First-principles data

r2SCAN meta-GGA predicts that Cu2Ge (space group P-62m) has an absorption cross section per particle volume (C_abs/V) for a small sphere immersed in water, 400 to 700 nm of 13 μm²/μm³ and an absorption cross section per particle volume (C_abs/V) for a small sphere immersed in water, 700 to 1350 nm of 4.7 μm²/μm³.

r2SCAN meta-GGA predicts that NiAu2Zn (space group P4mm) has a minimum Ni–Zn interatomic distance of 2.46 Å, a minimum Ni–Au interatomic distance of 2.66 Å and a minimum Au–Zn interatomic distance of 2.72 Å.

r2SCAN meta-GGA gives Ag5Sb (space group P-62m) a shortest Ag–Ag distance of 2.92 Å and a minimum Ag–Sb interatomic distance of 2.97 Å.

r2SCAN meta-GGA gives GdCu4Tl (space group F-43m) a Tl 6s PDOS per atom integrated over occupied states of 1.3, a normalized first moment of the occupied Tl 6s projected density of states about EF of -7.39 eV, a Tl 6p PDOS per atom integrated over occupied states of 2.8 and a normalized first moment of the occupied Tl 6p projected density of states about EF of -2.84 eV.

r2SCAN shifted to the HSE06 gap predicts that KOsF8 (space group P4/nmm) has an E_onset (direct absorption, α = 1/μm) of 2.88 eV, a calculated absorption onset relative to the band gap of 0.02 eV, an E_onset (direct absorption, α = 10/μm) of 2.90 eV, an α at 589 nm (direct transitions only) of 0.00 per μm and an ideal PCE at 0.5 μm absorber thickness (direct transitions only) of 1.3 %.

r2SCAN meta-GGA gives CaRh2B2 (space group I4/mmm) an electric field gradient (EFG) Vzz at calcium nuclei of -3.59 ×10²¹ V/m², an electric field gradient asymmetry η at the calcium nucleus of 0.00, a Ca NQCC (absolute value) of 3.54 MHz, a position of the highest-frequency peak in the calcium NQR spectrum of 0.758 MHz, an electric field gradient (EFG) Vzz at rhodium nuclei of 9.96 ×10²¹ V/m² and an electric field gradient asymmetry η at the rhodium nucleus of 0.00.

r2SCAN meta-GGA predicts that Ca3AuGa3Sn2 (space group P-62m) has a worst-axis resistivity scaling figure of merit ρ0 × λ of 40.6 ×10⁻¹⁶ Ω m².

r2SCAN + SOC gives SrCr2As2 (space group I4/mmm) a magnetic anisotropy constant K of 0.72 MJ/m³ and a magnetocrystalline anisotropy energy of 0.23 meV per magnetic atom.

r2SCAN meta-GGA gives La2Pd6Ga (space group P-3m1) an average net Bader charge per La atom of 1.57 e, an average net Bader charge per Pd atom of -0.59 e and an average net Bader charge per Ga atom of 0.42 e.

r2SCAN+rVV10 shifted to the HSE06 gap gives Cs2PdBr3F (space group Amm2) a n (E ∥ a, λ = 589 nm) of 1.67, a real part of the refractive index for E ∥ b at 589 nm of 1.96 and a nc(589 nm) of 1.84.

r2SCAN+rVV10 predicts that Rb2CdZn2S4 (space group C2/m) has an average electron effective mass of 0.27 mₑ.

r2SCAN meta-GGA predicts that YbRhSn (space group P-62m) has a CIELAB lightness L* of 77, a CIELAB a* of 2, a yellowness (b*) of 1 and a chroma C* of 2.